Calculated properties

Sb–Te–S glass (15 at.% Sb, 65 at.% Te and 20 at.% S) by r2SCAN+rVV10 (remark: a learned potential made the glass; its conductivities tend to be high) -> Cahill-Watson-Pohl minimum thermal conductivity at room temperature 0.24 W/m·K, Cahill-Pohl lower limit to the thermal conductivity at high T 0.24 W/m·K, longitudinal elastic wave speed 2.20 km/s, S-wave velocity 1.17 km/s
SiCN glass (atomic ratio Si:C:N = 40:51:9, 2.881 g/cm3) by r2SCAN+rVV10 (remark: a learned potential made the glass) -> isochoric specific heat capacity from harmonic phonons at 500 K 1.03 J/g·K, isochoric specific heat capacity from harmonic phonons at 600 K 1.10 J/g·K